Computed values

We ran r2SCAN+rVV10 on a 4-atom Fe cluster on α-cristobalite SiO2(101) with 2.4 OSiMe3 and 2.4 OH per nm² (remark: this method missed its lab check; reactions weren't searched for, so a lower one may exist) and found that its energy of a surface-bond-breaking form relative to the ground-state intact form is -0.91 eV.
When an O atom (bonded to 3 Ga at 1.85 to 2.04 Å) in amorphous Ga2O3 (defect-free, quenched sample 8) is calculated with r2SCAN with semicore states (remark: such values missed their lab check; a learned potential made the glass), the ¹⁷O NMR quadrupolar coupling parameter C_Q is 5.62 MHz.
We ran HSE06 on r2SCAN+rVV10 geometries on In-substituted polar orthorhombic HfO2 with In on 6.25% of cation sites and 1.56% of the O sites vacant to compensate it (in-plane lattice fixed to the polar phase's (111) plane at -2% biaxial strain, most stable orientation of this phase, one Hf30In2O63 special quasirandom structure) (remark: not checked against measurements) and found that its theoretical band-gap energy (counting any defect levels) is 5.08 eV.
We ran PBEsol on HSE06 geometries on a defect pair of F at the O position and La at the Hf position in hafnia (Pca21) (charge +1, spin 1/2, on the O site with 3 Hf at a mean 2.10 Å, about C1 symmetry, nucleus: O with 3 Hf at 2.03 to 2.14 Å, 4.54 Å from the atom with the most spin) (remark: a lower, rearranged state exists; the electron may be partly the host's own) and found that its isotropic ¹⁷O HFCC is -2.03 MHz, its uniaxial hyperfine constant b of the oxygen-17 nucleus (A∥ = a + 2b) is -5.79 MHz, its CQ(¹⁷O) is 1.11 MHz and its atomic spin population (Voronoi partitioning) is 0.036 electrons.
When W45Si30C25 in the amorphous state (quenched from the melt, no thermal motion) is calculated with PBEsol + Kubo-Greenwood (remark: the same calculation in r2SCAN missed its lab check on glasses; some light atoms bonded to each other; not fully relaxed; a learned potential made the glass), the residual resistivity is 220 micro-ohm cm.
When a Zn atom (bonded to 4 O at 1.93 to 2.00 Å) in amorphous In-Zn oxide (In:Zn = 1:1) (defect-free, quenched sample 7) is calculated with r2SCAN with semicore states (remark: such values missed their lab check; a learned potential made the glass), the C_Q(⁶⁷Zn) is 16.7 MHz.
We ran r2SCAN+rVV10 on the reaction Sn* + 4 F* + 3 Al(CH3)3(g) → Sn vacancy + SnF(CH3)3(g) + 3 AlF(CH3)2(g) at a top Sn atom (originally bonded to 5 O and 1 F) on fluorinated rutile SnO2(110), with 9.3 F per nm² (1.29 nm² cell) (remark: this method missed its lab check on which materials etch; sensitive to the slab's thickness) and found that its energy of the overall reaction per atom removed is 1.60 eV.
When Ge on Al's site next to Ti on Al's site in wurtzite AlN (P63mc) (charge -1, spin 1/2, about Cs symmetry, nucleus: Ti with 4 N at 1.88 to 2.20 Å and 1 Ge at 2.62 Å, part of the defect and with the most spin) is calculated with HSE06, the atomic spin population (Voronoi partitioning) is 0.848 electrons, the PAW-sphere s spin population of the atom is 0.007 electrons, the spin-up minus spin-down p occupation in the atom's PAW sphere is 0.006 electrons and the d-projected spin magnetization within the atom's PAW sphere is 0.771 electrons.
When the reaction cyclo[CCH(O)CH2CH2CCHCHCH]* → CHCHCCH(O)CH2CH2CCH* on Rh(100) is calculated with RPBE//rev-vdW-DF2, the activation barrier relative to the adsorbed reactant is 0.80 eV.
We ran ωB97M-V/SMD//B3LYP-D4 on the second transition state in the aqueous cleavage of the Si-O bond of Si(OSiH3)3-OH (a cluster model of SiO2) by OH⁻ with N(CH3)4⁺ (3 further explicit waters, etchant at 1 mol/L, its parts already together, associative path; at this point: Si-O breaks and H transfer) and found that its Si-O Wiberg bond order (bond to the leaving group) is 0.19, its charge of the central Si in Knizia's intrinsic atomic orbital scheme is 1.88 e and its IAO charge on the leaving O is -0.89 e.
When Sr at the Ga position in wurtzite gallium(III) nitride (charge 0, spin 1/2, about Cs symmetry, nucleus: Sr with 5 N at 2.31 to 3.05 Å, part of the defect, 2.32 Å from the atom with the most spin) is calculated with DD-PBE0 on HSE06 geometries (remark: the isotropic part lacks core polarization), the isotropic HFC of ⁸⁷Sr is 0.31 MHz and the ⁸⁷Sr anisotropic hyperfine coupling b (A∥ = a + 2b) is -13.5 MHz.
When an O vacancy near the interface of SiO2 on the polar faces of 4H-SiC (2.6 Å into the amorphous SiO2 from interface 2, the C face, (000-1), of 4H-SiC against SiO2, total charge 0, reaction: Si-Si + H2O → Si-OH + H-Si) is calculated with HSE06 (remark: one path at one site in one model; an end point may not be fully relaxed; the top is that of the reactants' approach, before the bond breaks; the bond breaks after this top; not checked against measurements), the TS energy referenced to the separated reactants, neutral site and gas-phase H2O is 0.87 eV.